DFT results

According to HSE, orthorhombic Ca$_3$Cu$_{12}$NiSn$_{16}$O$_{48}$ (Fmm2) has an energy of formation of -1.5 eV per atom.

At the r2SCAN, averaged at 300 K, over all directions level, tetragonal Mg$_2$CdZnS$_4$ (I$\bar{4}$2m) shows a mean hole mass of 1.16 mₑ.

According to GGA-PBEsol, the (131) surface of Sc3Te (Cmcm) has a surface energy of 1.1 J/m².

At the r2SCAN+rVV10 level, triclinic Ca$_4$TiN$_4$ (P$\bar{1}$) shows an energy of formation of -1.4 eV per atom.

At the r²SCAN level, hexagonal MnNi$_3$Ge$_2$ (P6$_3$/mmc) shows a shear modulus of 57 GPa and a Young's modulus of 152 GPa.

According to r²SCAN, orthorhombic CaZn$_2$F$_6$ (Pbcn) has a net moment of 0.0 μB per atom.

At the r2SCAN+rVV10 level, a silicon interstitial defect (Si$_\text{i}$) in orthorhombic Sc$_3$SbTe$_2$ (Immm) shows a binding energy of one added Si atom of -2.83 eV, a volume that one added Si atom takes up of 36.4 Å³ and a change of the cell's net moment with one Si atom added of 0.00 μB.

According to r²SCAN, a neutral sulfur monovacancy (VS) in orthorhombic Ac$_2$S$_3$ (Pnma) (S-rich conditions) has a defect formation energy of 3.7 eV.

According to the study of a defect in HSE06 (with r2SCAN+rVV10's lattice and size correction), substitutional iridium on the magnesium site (IrMg) in monoclinic MgZn$_2$Te$_3$ (Cc) has a defect's donor level by HSE06, below the conduction-band bottom of 2.32 eV, a defect's acceptor level by HSE06, above the valence-band top of 1.63 eV and a defect's deepest level by HSE06, from the nearer band edge of 0.95 eV.

According to r²SCAN, NaSn3Se6 (C2/m) has a shear modulus of 14 GPa and a Young's modulus of 34 GPa.

At the r²SCAN level, the (110) surface of Ba7Sr(O2)8 (I-42m) shows a surface energy of 0.5 J/m².

According to r²SCAN, monoclinic Mn$_4$Fe$_8$Ge$_3$Si (C2/m) (remark: the magnetic order is undecided) has a largest atomic moment of 2.90 μB, a magnetisation of 0.00 T and a size of the spin polarisation at Fermi level of 0.00 %.

According to r2SCAN+D4, 3R-NbS2 (R3m) has a largest atomic moment of 0.44 μB, a magnetisation of 0.00 T and a lead of parallel spins over the best other order of -8 meV per magnetic atom.

At the HSE level, rhombohedral Sb$_4$Se$_3$ (R$\bar{3}$m) shows a theoretical band gap of 0.0 eV.

According to r2SCAN+rVV10, monoclinic C$_4$O$_2$N$_{10}$ (P2$_1$/c) has a net moment of 0.0 μB per atom.

At the NEVPT2 level, BeCdSi2P4 (I-4) shows an energy of Co²⁺'s ⁴T1(F) band of 1.141 eV and an energy of Co²⁺'s ⁴T1(P) band of 2.50 eV.

According to r²SCAN, tetragonal FePd$_8$ (I4/mmm) has a largest atomic moment of 3.60 μB, a magnetisation of 0.56 T, a size of the spin polarisation at Fermi level of 64 % and a lead of parallel spins over the best other order of 108 meV per magnetic atom.

At the r²SCAN level, cubic Ta$_3$Al$_3$C (Fd$\bar{3}$m) shows an energy of formation of -0.5 eV per atom.

According to r2SCAN+rVV10, the (103) face of tetragonal AuCd$_8$In$_{15}$Ge$_8$As$_{32}$ (I$\bar{4}$) has a surface energy of 0.7 J/m².

According to r²SCAN, a dilute Tc impurity in hexagonal Hf$_3$GaC$_2$ (P6$_3$/mmc) has a heat of solution of Tc of 0.61 eV, a heat of solution of Tc at saturation of 1.02 eV and a change of volume by one atom of Tc of -8.2 Å³.

At the r²SCAN level, Lu3Fe4Ge4 (Immm) shows a net moment of 0.0 μB per atom.

At the r²SCAN level, the (311) face of spinel CdAl$_2$S$_4$ (Fd$\bar{3}$m) (differently terminated) (remark: perhaps lowered by a distortion) shows a surface energy of 0.6 J/m².

According to HSE, trigonal Ba$_{24}$Pt$_3$HfTi$_{20}$O$_{72}$ (P3m1) has a theoretical band gap with spin-orbit coupling of 3.36 eV.

According to r²SCAN, rhombohedral Zr$_3$Co$_8$Al (R3m) has a density of 7.93 g/cm³, an energy above competing phases of 65 meV/atom, a cohesive energy of 5.12 eV/atom and a states at Fermi level of 0.93 per eV per atom.